- Sc2Ni6Si (C2/m): PBEsol volume 13 Å³/atom
- LaAlO3 (Imma), Ga substituting for Al, 1 in 12: HSE06 lattice constant a 5.357 Å, lattice constant b 7.568 Å, lattice constant c 5.381 Å, mean distance from the doped site to its 6 nearest neighbours 1.953 Å, change in volume per atom 0.729 %
- NiHfP2 (P4/nmm), Au substituting for Ni, 1 in 8: r²SCAN density of states within about 0.4 eV of the Fermi level 0.430 states/eV per atom
- ullmannite-type IrBiS: r²SCAN longitudinal speed of sound in a polycrystal 4.500 km/s, transverse speed of sound in a polycrystal 2.595 km/s, elastic Debye temperature 317.5 K